Compound	System	Theory	Remark	Result	measured
ZrNi2Si2 on 6H-SiC(000-1)	-	r²SCAN with HSE06 band edges	this method failed its lab check	φBn 1.78 eV; φBp 1.13 eV	-
single-layer molybdenum ditelluride/platinum(111) interface	-	r²SCAN+rVV10 with HSE06 band edges	this method failed a lab check: a barrier's change between two contacts, against spectra	φBn 0.862 eV; φBp 0.514 eV	-
tetragonal Zr3Ge(110) deposited on half-Heusler lithium zinc phosphide (110)	-	r²SCAN+rVV10 with HSE06 band edges	this method failed a lab check: a barrier's change between two metals on one substrate	φBn 0.47 eV; φBp 1.38 eV	-
WIr/silicon(001)	-	r²SCAN with HSE06 band edges	this method failed its lab check	φBn 0.62 eV; φBp 0.50 eV	-
ScNi5/c-BN(001)	-	r²SCAN with HSE06 band edges	this method failed its lab check	φBn 3.13 eV; φBp 2.65 eV	-
Fm-3m Ni(111) on Pa-3 MgSe2(110)	-	r²SCAN+rVV10 with HSE06 band edges	this method failed a lab check: a barrier's change between two metals on one substrate	φBn 1.48 eV; φBp 1.19 eV	-
Pm-3m Pd3Sn(110) on I-42d CuBSe2(101)	-	r²SCAN+rVV10 with HSE06 band edges	this method failed a lab check: a barrier's change between two metals on one substrate	φBn 1.65 eV; φBp 0.69 eV	-
lithium niobate (11−20) with an iron(110) overlayer	-	r²SCAN+rVV10 with HSE06 band edges	-	φBn 0.96 eV	-
tetragonal dihafnium silicide (101) deposited on cubic lanthanum hafnate (110)	-	r²SCAN+rVV10 with HSE06 band edges	this method failed a lab check: a barrier's change between two metals on one substrate	φBn 1.73 eV; φBp 4.17 eV	-
Fm-3m Pd(110) on Pm-3m RbGeI3(110)	-	r²SCAN+rVV10 with HSE06 band edges	this method failed a lab check: a barrier's change between two metals on one substrate	φBn 1.06 eV; φBp -0.70 eV	-
tantalum nitride (10-11) (P-62m) deposited on tetragonal tungsten trioxide (001)	-	r²SCAN+rVV10 with HSE06 band edges	this method failed a lab check: a barrier's change between two metals on one substrate	φBn -0.88 eV; φBp 2.55 eV	-
P63/mmc Ru(0001) on F-43m YPtSb(110)	-	r²SCAN+rVV10 with HSE06 band edges	this method failed a lab check: a barrier's change between two metals on one substrate	φBn 0.68 eV; φBp -0.03 eV	-
orthorhombic Ru2Si(001) deposited on indium monoselenide (0001) (P63/mmc)	-	r²SCAN+rVV10 with HSE06 band edges	this method failed a lab check: a barrier's change between two metals on one substrate	φBn 0.41 eV; φBp 0.71 eV	-
ruthenium diboride/aluminum antimonide (001)	-	r²SCAN with HSE06 band edges	this method failed its lab check	φBn 0.92 eV; φBp 0.65 eV	-
layered boron nitride-structured boron nitride (0001) with a lanthanum(001) overlayer	-	r²SCAN+rVV10 with HSE06 band edges	-	φBn 1.11 eV	-
WSi2 on Si(001), with segregated O	-	r²SCAN with HSE06 band edges	this method failed its lab check	φBn 0.63 eV; φBp 0.49 eV	-
Er3Si5/aluminum nitride (000-1)	-	r²SCAN with HSE06 band edges	this method failed its lab check; 4f levels left out	φBn 1.87 eV; φBp 3.74 eV	-
gold/indium arsenide (110)	-	r²SCAN with HSE06 band edges	this method failed a lab check: a barrier's change between two contacts on one III–V crystal; this method failed a lab check: a barrier's change between two nitrides or other such compounds on Si or Ge	φBn -0.25 eV; φBp 0.50 eV	Au on InAs: Schottky barrier for holes 0.47 eV (interface Fermi level relative to valence band maximum)
Cl as an interstitial at the interface of NiSi0.5Ge0.5(10-1) on Si0.5Ge0.5(111)	1.88×10¹⁴ per cm²	r²SCAN	the Fermi level reaches a band edge; an idealized interface; this method failed its lab check	Schottky barrier height for electrons 0.59 eV; p-type Schottky barrier height 0.01 eV	-
amorphous Si0.9Hf0.1O2 on monolayer WS2	-	r²SCAN with hybrid band edges	a learned potential made the glass; this method failed its lab check	conduction-band offset (Si0.9Hf0.1O2 minus WS2) 2.865 eV; valence-band offset (WS2 minus Si0.9Hf0.1O2) 4.177 eV	-
nickel/CdZnTe2(110)	-	r²SCAN with HSE06 band edges	this method failed a lab check: a barrier's change between two contacts on one III–V crystal; this method failed a lab check: a barrier's change between two nitrides or other such compounds on Si or Ge	φBn 0.64 eV; φBp 0.84 eV	-
calcium/cadmium sulfide (10-10)	-	r²SCAN with HSE06 band edges	this method failed a lab check: a barrier's change between two contacts on one III–V crystal; this method failed a lab check: a barrier's change between two nitrides or other such compounds on Si or Ge	φBn -0.26 eV; φBp 2.42 eV	-
Pt_Ni substitutional defect at the interface between NiAl(001) and GaAs(001)	1.56×10¹⁴ per cm²	HSE06	an idealized interface; the same calculation in r2SCAN failed its lab check on Si and Ge	Schottky barrier height for electrons 0.69 eV; p-type Schottky barrier height 0.66 eV	-
Yb3Ge5/AlGaN2(000-1)	-	r²SCAN with HSE06 band edges	this method failed its lab check	φBn 2.19 eV; φBp 2.00 eV	-